DFT results

formula	case	method	remark	result
amorphous Al2O3 film surface with an areal OH density of 7.2/nm²	reaction O-H* + SiMe2(C2H4CF3)(NMe2) → O-SiMe2(C2H4CF3)* + HNMe2 (SiMe2(C2H4CF3)(NMe2) = (dimethylamino)dimethyl(3,3,3-trifluoropropyl)silane), A = 1.11 nm² per cell	r2SCAN+rVV10	not checked against measurements; one patch of a glass that a learned potential made; the slab has a lower form	reaction energy (from the separated reactants to the separated products) -1.28 eV
dissociation of adsorbed MoO2(NH2)Br2 into adsorbed MoO2(NH2)Br and Br on Mo/N-terminated β-Mo2N(001)	-	optB88-vdW//rev-vdW-DF2	this method puts whole depositions too far uphill	reaction energy (each species adsorbed separately) -1.31 eV
conversion of cyclo[CH(SiH3)CHCHCHCH](ads) to Cp(ads) and SiH3(ads) on TiSi(210) terminated by silicon (cell setting b < c < a)	-	rev-vdW-DF2	not checked against measurements	reaction energy (each species adsorbed separately) -0.65 eV
the reaction CHC(O)CHC(C)O* + O* → CC(O)CHC(C)O* + OH* on Rh(211)	-	RPBE//rev-vdW-DF2	not checked against measurements	reaction energy (each species adsorbed separately) -0.77 eV
amorphous HfO2 with 6.7 OH per nm²	reaction C4H10O3P* + H2O → BuPO3H2 + OH* at a full inhibitor layer of butylphosphonic acid (bound by BuPO3H2 + OH* → PC4H10O3* + H2O; 3.3 per nm²), 1.19 nm² cell	r2SCAN+rVV10	this method missed its lab check on layers' densities and losses; one patch of a glass that a learned potential made	reaction energy (from the separated reactants to the adsorbed products) -0.13 eV; reaction energy (from the separated reactants to the separated products) 2.16 eV; desorption energy of the gaseous product 2.29 eV
loss of one Br atom from adsorbed Al(C2H5)Br2 to the Al/Sc-terminated Al3Sc(111) surface, leaving Al(C2H5)Br* and Br*	-	RPBE//rev-vdW-DF2	this method puts whole depositions too far uphill	reaction energy (each species adsorbed separately) -0.24 eV
Mo(110): NCCN* → 2 CN*	-	optB88-vdW//rev-vdW-DF2	not checked against measurements	reaction energy (each species adsorbed separately) -1.10 eV
a-WO3 with 4.1 OH/nm² (W native oxide model)	reaction [C4H12NSi]H* + MoCl5 → [C4H12NSi]MoCl4* + HCl at a full inhibitor layer of bis(dimethylamino)dimethylsilane (bound by SiMe2(NMe2)2 + 2 H* → SiC4H13N* + C2H7N; 2.0 per nm²), A = 1.46 nm² per cell	optB88-vdW//r2SCAN+rVV10	not checked against measurements; a product has no bond to the surface, and might desorb; one patch of a glass that a learned potential made; other bonds change too; the reference layer relaxed to a lower form	reaction energy (from the separated reactants to the adsorbed products) -1.25 eV; reaction energy (from the separated reactants to the separated products) -0.76 eV
CH3C(C)NCHCHN* dissociation into CH3CC* and NCHCHN* on the Al/Ni-terminated NiAl(110) surface	-	rev-vdW-DF2	not checked against measurements	reaction energy (each species adsorbed separately) 0.11 eV
amorphous SiO2 with 4.1 OH per nm²	reaction [C2H3O2]* + Ru(EtCp)(dmpd) → dmpd* + [C2H3O2]Ru(EtCp) (Ru(EtCp)(dmpd) = (2,4-dimethylpentadienyl)(ethylcyclopentadienyl)ruthenium) at a full inhibitor layer of acetic acid (bound by AcOH + OH* → C2H3O2* + H2O; 3.4 per nm²), less one molecule per cell,, 1.45 nm² cell	HSE06-D3(BJ)//r2SCAN+rVV10	not checked against measurements; one patch of a glass that a learned potential made; the slab has a lower form	reaction energy (from the separated reactants to the separated products) 2.00 eV
Ir(CH3)F5* + H* → IrF5* + CH4* on IrAl(110) (Al/Ir termination)	-	RPBE//rev-vdW-DF2	this method puts whole depositions too far uphill	reaction energy (each species adsorbed separately) -1.05 eV
P2O5-SiO2 glass with an atomic ratio Si:P of 8:1 (model composition Si32P4O74)	reaction P=O + NH3 → P(NH2)-OH of one molecule with one P=O bond, site-averaged over 3 representative bonds	rev-vdW-DF2 on r2SCAN+rVV10 geometries	the same calculation in r2SCAN+rVV10 missed its lab check on reaction energies; the glass is a bond-switching model	reaction energy (from the free gas and the empty glass, negative if favourable) 0.56 eV
Al(CH3)F(a) → Al(CH3)(a) + F(a) on the Ru(0001) facet	-	rev-vdW-DF2	this method puts whole depositions too far uphill	reaction energy (each species adsorbed separately) 0.92 eV
H-loss step CHNH2* → CHNH* + H* on the ScSi(010) slab (Sc/Si-terminated, bulk cell edges c < a < b)	-	optB88-vdW//rev-vdW-DF2	not checked against measurements	reaction energy (each species adsorbed separately) -0.81 eV
TiI* dissociation to Ti* and I* on γ-TiAl(110) with Al termination	-	RPBE//rev-vdW-DF2	this method puts whole depositions too far uphill	reaction energy (each species adsorbed separately) 0.87 eV
reaction NbH2Cp2* → NbHCp2* + H* on Si-terminated NbSi2(10-12)	-	rev-vdW-DF2	this method puts whole depositions too far uphill	reaction energy (each species adsorbed separately) -0.07 eV